DFT results

formula  space group  case  method  remark  result
Y2IrNiB2N2  P-4m2  neutral Ir vacancy, 32-atom cell, from the pure elements  r²SCAN  -  E_f 3.34 eV
MoCoNi  P3m1  (11-20) surface, 3.9 Å film  rev-vdW-DF2+SOC  doubtful: it includes the strain energy of another functional's geometry  E_surf 2.45 J/m2
trigonal LaScNi2Si2 (lanthanum scandium nickel silicide)  P-3m1, no. 164  (11-20) surface plane, 6.2 Å film  r²SCAN  -  work function φ 3.75 eV
FrRhF6  R-3  Cl substituting for F, 1 in 18  GGA-PBEsol  doubtful: the cell isn't fully relaxed  substitutional energy 1.50 eV
hexagonal Sc3Hf3MnSe2 (scandium hafnium manganese selenide)  P-62m, no. 189  -  rVV10  -  DOS within ~0.4 eV of E_F 1.010 states/eV per atom; maximum zone-centre vibrational frequency of the computational cell 227.1 cm^-1
tetragonal MnCo3Al2 intermetallic  P4/mmm, no. 123  (101) surface plane, 5.4 Å film  r²SCAN  -  calculated bandgap 0.00 eV
Sc2CuGe2  C2/m  (010) surface, 6.0 Å film  rev-vdW-DF2  -  DOS within ~0.2 eV of E_F 0.708 states/eV per atom
InSnBr3  R-3  (0001) surface, 14.2 Å film  MACE-MPA-0 (machine-learned potential)  -  E_surf 0.07 J/m2
BaPb2  Pnma  -  r2SCAN+SOC  -  enthalpy of formation -0.66 eV atom⁻¹
trigonal BaIrPtO6 (barium iridium platinum oxide)  P312, no. 149  -  SCAN  doubtful: it includes the strain energy of another functional's geometry  enthalpy of formation -1.35 eV atom⁻¹
orthorhombic Hf2TaGe6 (hafnium tantalum germanide)  C222, no. 21  (001) surface plane, 6.9 Å film  HSE  doubtful  DOS within ~0.2 eV of E_F 0.474 states/eV per atom
Fe2CoPt3  P2/m  (001) surface, 13.0 Å film  HISS  -  DOS within ~0.2 eV of E_F 0.330 states/eV per atom; spin polarization ratio near the Fermi energy -28.93 %; maximum spin magnetic moment on a single atom 3.515 μB
BaPtGa2  R-3m  Sr substituting for Ba, 1 in 8  GGA-PBEsol  -  substitutional energy 0.06 eV
CoPt2Ni3  Cm  (010) surface, 3.9 Å film  HSE  -  DOS within ~0.2 eV of E_F 0.264 states/eV per atom; spin polarization ratio near the Fermi energy -15.72 %; maximum spin magnetic moment on a single atom 2.415 μB
orthorhombic AuCu2Zn intermetallic  F222, no. 22  -  PET-MAD-S 1.6 (machine-learned potential)  -  bulk modulus B_0 126 GPa
monoclinic Si6Ge5Sn  Pm, no. 6  Al(Si) defect (site 4 of 6), 1 in 24  optPBE-vdW  doubtful: it includes the strain energy of another functional's geometry  substitutional energy 0.27 eV
tetragonal Y5InTe4 (yttrium indium telluride)  I4/m, no. 87  -  r2SCAN+SOC  -  DOS within ~0.2 eV of E_F 0.395 states/eV per atom
Rb3KAg2Sb2  Pm  Te substituting for Sb (site 2 of 2), 1 in 8  r²SCAN  -  cell length a 6.707 angstrom; cell length b 6.466 angstrom; c lattice constant 7.094 angstrom; average distance from the dopant site to its 2 nearest neighbors 2.833 angstrom; ΔV/V (per-atom volumes) 0.374 %
hexagonal Co3Ni3Cu intermetallic  P63/m, no. 176  -  GGA-PBEsol  -  V/N 10.5 Å^3/atom
orthorhombic ordered In0.5Ga0.5As  Cmmm, no. 65  -  PET-OMat-S+D3(BJ) (machine-learned potential)  -  enthalpy of formation -0.14 eV atom⁻¹
trigonal VW4CN4  P3m1, no. 156  As(N) defect (site 4 of 4), 1 in 16  HSE  doubtful: it includes the strain energy of another functional's geometry  substitutional energy 3.08 eV
hexagonal HfPdIn intermetallic  P-62m, no. 189  (10-10) surface plane, 13.1 Å film  HSE  -  DOS within ~0.2 eV of E_F 0.449 states/eV per atom
InRhBr6  C2  -  rev-vdW-DF2  doubtful  reciprocal of the direction-averaged inverse hole effective mass 1.838 m0
monoclinic Hf2Ti2VSe10 (hafnium titanium vanadium selenide)  C2/m, no. 12  -  rVV10  without LO-TO splitting  highest phonon wavenumber at q = 0 (without LO–TO splitting) 271 cm^-1